(101) surface of α-cristobalite SiO<sub>2</sub> with a single-silanol density of 4.9 nm⁻², Cl atom (in AlCl; bonded to Al) of reacted AlCl (turned into AlClHO (with OH from the slab, on O and Si)), adsorbed at an areal density of 0.61/nm²; HSE06 ΔSCF on r2SCAN+rVV10 geometries (remark: not checked against measurements; other products may be lower); core-level Cl 2p3/2 binding-energy shift (relative to Cl bonded to Al in gaseous aluminium monochloride): -0.69 eV
pristine α-Al<sub>2</sub>O<sub>3</sub>(0001), Cl atom (bonded to Al of the surface; Cl-surface Al 2.13 Å) of reacted SiH2Cl2 (split into SiH2 (on O) and 2 × Cl (on Al)), adsorbed at an areal density of 0.73/nm²; PBEsol ΔSCF on r2SCAN+rVV10 geometries (remark: not checked against measurements; other products may be lower); Cl 2p3/2 core-level shift with respect to Si-bound Cl in gaseous SiH<sub>2</sub>Cl<sub>2</sub>: -3.54 eV
non-crystalline InGaZnO<sub>4</sub> carrying 6.9 OH per nm² of surface, Cl atom (in Cl2HOZr; bonded to Zr; accepting an H bond from O; one of 2 alike) of the adsorbed product of the step O-ZrCl3* + H2O → O-ZrCl2(OH)* + HCl (earlier: ZrCl4 binds at O-H and loses Cl as HCl), adsorbed at an areal density of 0.86/nm²; PBEsol ΔSCF on r2SCAN+rVV10 geometries (remark: not checked against measurements; one small patch, and a learned potential made the glass; the surface is metastable, as it has a lower form; the product may have lower forms); Cl 2p3/2 core-level shift with respect to Zr-bound Cl in gaseous ZrCl<sub>4</sub>: -3.09 eV
Mo(110) (clean surface), Cl atom (bonded to 3 Mo of the surface; one of 2 alike) of reacted BCl3 (split into BCl (on Mo) and 2 × Cl (on Mo)), adsorbed at an areal density of 0.89/nm²; r2SCAN ΔSCF on r2SCAN+rVV10 geometries (remark: not checked against measurements; other products may be lower); Cl 2p3/2 binding energy shift relative to Cl bonded to B in gas-phase BCl<sub>3</sub> (work function of the adsorbate-free surface added): -2.88 eV; initial-state contribution to the Cl 2p3/2 core-level shift relative to Cl bonded to B in gas-phase BCl<sub>3</sub>, with the work function of the adsorbate-free surface added: 0.54 eV; final-state term of ΔBE(Cl 2p3/2) vs. Cl bonded to B in gas-phase BCl<sub>3</sub>, after adding the work function Φ of the adsorbate-free surface: -3.42 eV
bare monoclinic ZrO2(-111), Cl atom (in Cl3Hf; bonded to Hf) of the adsorbed product of the step HfCl4 → HfCl3* + Cl*, coverage 0.75 per nm²; HSE06 ΔSCF on r2SCAN+rVV10 geometries (remark: not checked against measurements; the product may have lower forms); Cl 2p3/2 core-level shift with respect to Hf-bound Cl in gaseous HfCl<sub>4</sub>: -1.68 eV
bare TiN(100), Cl atom (in Cl4Mo; bonded to Mo, and to Ti of the surface; one of 4 alike) of the adsorbed product of the step MoCl5 → MoCl4* + Cl*, coverage 0.86 per nm²; PBEsol ΔSCF on r2SCAN+rVV10 geometries (remark: not checked against measurements; the product may have lower forms); Cl 2p3/2 binding energy shift relative to Cl bonded to H in gas-phase HCl (work function of the adsorbate-free surface added): -5.58 eV
bare W(110), Cl atom (in ClSi; bonded to Si) of reacted SiCl4 (split into ClSi (on W) and 3 × Cl (on W)), coverage 0.88 per nm²; RPBE ΔSCF on r2SCAN+rVV10 geometries (remark: not checked against measurements; other products may be lower); Cl 2p3/2 binding energy shift relative to Cl bonded to Si in gas-phase SiCl<sub>4</sub> (work function of the adsorbate-free surface added): -2.76 eV
bare Ge(100), with buckled dimers (p(2×2)), Cl atom (in ClH2Si; bonded to Si) of reacted SiH2Cl2 (split into ClH2Si (on Ge) and Cl (on Ge)), coverage 0.78 per nm²; PBEsol ΔSCF on r2SCAN+rVV10 geometries (remark: not checked against measurements; other products may be lower); Cl 2p3/2 core-level shift with respect to Si-bound Cl in gaseous SiH<sub>2</sub>Cl<sub>2</sub>: -2.16 eV
pristine RuAl (110) facet, Cl atom (bonded to Al and 2 Ru of the surface; one of 2 alike) of reacted InCl3 (split into ClIn (on Ru) and 2 × Cl (on Al and Ru)), adsorbed at an areal density of 1.00/nm²; r2SCAN ΔSCF on r2SCAN+rVV10 geometries (remark: not checked against measurements; other products may be lower); Cl 2p3/2 binding energy shift relative to Cl bonded to In in gas-phase InCl<sub>3</sub> (work function of the adsorbate-free surface added): -2.37 eV; initial-state contribution to the Cl 2p3/2 core-level shift relative to Cl bonded to In in gas-phase InCl<sub>3</sub>, with the work function of the adsorbate-free surface added: 0.55 eV; final-state term of ΔBE(Cl 2p3/2) vs. Cl bonded to In in gas-phase InCl<sub>3</sub>, after adding the work function Φ of the adsorbate-free surface: -2.92 eV
Ir(111) (clean surface), Cl atom (bonded to Mo, and to Ir of the surface; Cl-Mo 2.41 Å, Cl-surface Ir 2.39 Å; one of 2 alike) of intact adsorbed MoCl5, adsorbed at an areal density of 0.98/nm²; r2SCAN ΔSCF on r2SCAN+rVV10 geometries (remark: not checked against measurements; may be in another magnetic state); Cl 2p3/2 binding energy shift relative to Cl bonded to H in gas-phase HCl (work function of the adsorbate-free surface added): -3.72 eV; initial-state contribution to the Cl 2p3/2 core-level shift relative to Cl bonded to H in gas-phase HCl, with the work function of the adsorbate-free surface added: 1.06 eV; final-state term of ΔBE(Cl 2p3/2) vs. Cl bonded to H in gas-phase HCl, after adding the work function Φ of the adsorbate-free surface: -4.78 eV
pristine NiAl (110) facet, Cl atom (bonded to Mo, and to Al of the surface; one of 2 alike) of intact adsorbed MoO2Cl2, adsorbed at an areal density of 1.08/nm²; r2SCAN ΔSCF on r2SCAN+rVV10 geometries (remark: not checked against measurements); Cl 2p3/2 binding energy shift relative to Cl bonded to Mo in gas-phase MoO<sub>2</sub>Cl<sub>2</sub> (work function of the adsorbate-free surface added): -3.23 eV; initial-state contribution to the Cl 2p3/2 core-level shift relative to Cl bonded to Mo in gas-phase MoO<sub>2</sub>Cl<sub>2</sub>, with the work function of the adsorbate-free surface added: -0.79 eV; final-state term of ΔBE(Cl 2p3/2) vs. Cl bonded to Mo in gas-phase MoO<sub>2</sub>Cl<sub>2</sub>, after adding the work function Φ of the adsorbate-free surface: -2.44 eV
F/Si(111) (1 ML, one F on each top Si), Cl atom (in Cl3Hf; bonded to Hf; one of 3 alike) of reacted HfCl4 (split into Cl3FHf (with F from the slab, on F) and Cl (on Si)), adsorbed at an areal density of 0.87/nm²; HSE06 ΔSCF on r2SCAN+rVV10 geometries (remark: not checked against measurements; an idealized termination; other products may be lower); Cl 2p3/2 core-level shift with respect to Hf-bound Cl in gaseous HfCl<sub>4</sub>: -0.97 eV
Cu(111) (clean surface), Cl atom (bonded to 3 Cu of the surface) of reacted SiHCl3 (split into Cl2HSi (on Cu) and Cl (on Cu)), adsorbed at an areal density of 1.14/nm²; PBEsol ΔSCF on r2SCAN+rVV10 geometries (remark: not checked against measurements; other products may be lower); Cl 2p3/2 binding energy shift relative to Cl bonded to Si in gas-phase SiHCl<sub>3</sub> (work function of the adsorbate-free surface added): -3.37 eV
H/Si<sub>0.5</sub>Ge<sub>0.5</sub>(100)-(2×1) with two H per dimer, one on each atom, Cl atom (in ClH2Si; bonded to Si) of the adsorbed product of the step Si-H* + SiH2Cl2 → Si-SiH2Cl* + HCl, adsorbed at an areal density of 0.82/nm²; r2SCAN ΔSCF on r2SCAN+rVV10 geometries (remark: not checked against measurements; one random arrangement of the alloy; the product may have lower forms); Cl 2p3/2 core-level shift with respect to Si-bound Cl in gaseous SiH<sub>2</sub>Cl<sub>2</sub>: -2.20 eV; initial-state component of the Cl 2p3/2 binding energy shift with respect to Cl bound to Si in gaseous SiH<sub>2</sub>Cl<sub>2</sub>: -0.43 eV; final-state contribution to the Cl 2p3/2 core-level shift relative to Cl bonded to Si in gas-phase SiH<sub>2</sub>Cl<sub>2</sub>: -1.77 eV
clean (0001) surface of β-Si<sub>3</sub>N<sub>4</sub>, Cl atom (bonded to Si, and to Si of the surface) of intact adsorbed SiMe3Cl, adsorbed at an areal density of 0.67/nm²; HSE06 ΔSCF on r2SCAN+rVV10 geometries (remark: not checked against measurements; the surface is metastable, as it has a lower form; at best metastable, as a reacted form is lower); chemical shift ΔE<sub>b</sub> of the Cl 2p3/2 photoelectron line against Si-bonded Cl in trimethylsilyl chloride vapour: 1.08 eV
Ru(0001), with a quarter layer of O in hcp hollows (2×2), Cl atom (bonded to 3 Ru of the surface; one of 2 alike) of reacted Si(nPr)Cl3 (split into C3H7ClSi (on O and Ru) and 2 × Cl (on Ru)), coverage 0.99 per nm²; r2SCAN ΔSCF on r2SCAN+rVV10 geometries (remark: not checked against measurements; other products may be lower); core-level Cl 2p3/2 binding-energy shift (relative to Cl bonded to Si in gaseous Si(nPr)Cl3, after adding the adsorbate-free surface's work function): -2.47 eV; initial-state part of the Cl 2p3/2 shift (relative to Cl bonded to Si in gaseous Si(nPr)Cl3, after adding the adsorbate-free surface's work function): 0.91 eV; final-state (screening) part of the Cl 2p3/2 shift (relative to Cl bonded to Si in gaseous Si(nPr)Cl3, after adding the adsorbate-free surface's work function): -3.38 eV
Co(0001) (clean surface), Cl atom (in Cl3Mo; bonded to Mo, and to Co of the surface; one of 2 alike) of the adsorbed product of the step MoCl4* → MoCl3* + Cl* (earlier: MoCl5 dissociates at its bond to Cl), adsorbed at an areal density of 1.19/nm²; r2SCAN ΔSCF on r2SCAN+rVV10 geometries (remark: not checked against measurements; the product may have lower forms); Cl 2p3/2 binding energy shift relative to Cl bonded to H in gas-phase HCl (work function of the adsorbate-free surface added): -3.93 eV; initial-state contribution to the Cl 2p3/2 core-level shift relative to Cl bonded to H in gas-phase HCl, with the work function of the adsorbate-free surface added: 0.42 eV; final-state term of ΔBE(Cl 2p3/2) vs. Cl bonded to H in gas-phase HCl, after adding the work function Φ of the adsorbate-free surface: -4.35 eV
pristine (010) facet of Pnma NiSi (smallest lattice constant b), Cl atom (in Cl3Ti; bonded to Ti, and to Ni of the surface) of reacted TiCl4 (split into Cl3Ti (on Ni and Si) and Cl (on Si)), adsorbed at an areal density of 0.89/nm²; r2SCAN ΔSCF on r2SCAN+rVV10 geometries (remark: not checked against measurements; the thin slab distorts; the surface is metastable, as it has a lower form; other products may be lower); Cl 2p3/2 binding energy shift relative to Cl bonded to Ti in gas-phase TiCl<sub>4</sub> (work function of the adsorbate-free surface added): -2.85 eV; initial-state contribution to the Cl 2p3/2 core-level shift relative to Cl bonded to Ti in gas-phase TiCl<sub>4</sub>, with the work function of the adsorbate-free surface added: -0.47 eV; final-state term of ΔBE(Cl 2p3/2) vs. Cl bonded to Ti in gas-phase TiCl<sub>4</sub>, after adding the work function Φ of the adsorbate-free surface: -2.38 eV
bare CoSi2(111), ending in a Si-Co-Si trilayer, Cl atom (bonded to Ti; Cl-Ti 2.22 Å) of intact adsorbed TiCl4, coverage 0.91 per nm²; PBEsol ΔSCF on r2SCAN+rVV10 geometries (remark: not checked against measurements; at best metastable, as a reacted form is lower); Cl 2p3/2 binding energy shift relative to Cl bonded to Ti in gas-phase TiCl<sub>4</sub> (work function of the adsorbate-free surface added): -2.58 eV
hydroxylated monoclinic HfO<sub>2</sub>(-111) surface (2.3 terminal OH/nm², 2.3 bridging OH/nm²), Cl atom (in Cl5Si2; bonded to Si, and to Hf of the surface; one of 2 alike) of reacted Si2Cl6 (split into Cl5Si2 (on Hf and O) and Cl (on Hf)), adsorbed at an areal density of 0.76/nm²; r2SCAN ΔSCF on r2SCAN+rVV10 geometries (remark: not checked against measurements; other products may be lower); Cl 2p3/2 core-level shift with respect to Si-bound Cl in gaseous Si<sub>2</sub>Cl<sub>6</sub>: -1.63 eV; initial-state component of the Cl 2p3/2 binding energy shift with respect to Cl bound to Si in gaseous Si<sub>2</sub>Cl<sub>6</sub>: -0.26 eV; final-state contribution to the Cl 2p3/2 core-level shift relative to Cl bonded to Si in gas-phase Si<sub>2</sub>Cl<sub>6</sub>: -1.37 eV
bare wurtzite ZnO(10-10), Cl atom (bonded to 2 Zn of the surface) of the adsorbed product of the step MoO2Cl* → MoO2* + Cl* (earlier: MoO2Cl2 dissociates at its bond to Cl), coverage 0.75 per nm²; r2SCAN ΔSCF on r2SCAN+rVV10 geometries (remark: not checked against measurements; the product may have lower forms); Cl 2p3/2 core-level shift with respect to Mo-bound Cl in gaseous MoO<sub>2</sub>Cl<sub>2</sub>: -2.85 eV; initial-state component of the Cl 2p3/2 binding energy shift with respect to Cl bound to Mo in gaseous MoO<sub>2</sub>Cl<sub>2</sub>: -1.54 eV; final-state contribution to the Cl 2p3/2 core-level shift relative to Cl bonded to Mo in gas-phase MoO<sub>2</sub>Cl<sub>2</sub>: -1.31 eV
bare C54-TiSi2(001), Cl atom (bonded to Ti of the surface) of reacted TiCl4 (split into Cl3Ti (on Si and Ti) and Cl (on Ti)), coverage 0.64 per nm²; r2SCAN ΔSCF on r2SCAN+rVV10 geometries (remark: not checked against measurements; the thin slab distorts; the surface is metastable, as it has a lower form; other products may be lower); Cl 2p3/2 binding energy shift relative to Cl bonded to Ti in gas-phase TiCl<sub>4</sub> (work function of the adsorbate-free surface added): -4.19 eV; initial-state contribution to the Cl 2p3/2 core-level shift relative to Cl bonded to Ti in gas-phase TiCl<sub>4</sub>, with the work function of the adsorbate-free surface added: -1.92 eV; final-state term of ΔBE(Cl 2p3/2) vs. Cl bonded to Ti in gas-phase TiCl<sub>4</sub>, after adding the work function Φ of the adsorbate-free surface: -2.27 eV
bare Rh(111), Cl atom (bonded to Si, and to Rh of the surface; one of 3 alike) of intact adsorbed SiCl4, coverage 1.01 per nm²; PBEsol ΔSCF on r2SCAN+rVV10 geometries (remark: not checked against measurements; at best metastable, as a reacted form is lower); Cl 2p3/2 binding energy shift relative to Cl bonded to Si in gas-phase SiCl<sub>4</sub> (work function of the adsorbate-free surface added): -1.14 eV